Computed values

Formula  Case  Method  Remark  a_iso(⁹¹Zr) [MHz]
monoclinic ZrO2  complex of Al substituting for Zr and Ga substituting for Zr (Al_Zr–Ga_Zr), charge -1, spin 1/2, about C1 symmetry, nucleus: Zr with 7 O at 2.05 to 2.28 Å, 3.44 Å from the atom with the most spin  r2SCAN on HSE06 geometries  this charge is never the stable one; the isotropic part is numerically unsure by about 3 MHz; the isotropic part lacks core polarization; in a test radical the isotropic part was over 25% off the all-electron value  2.39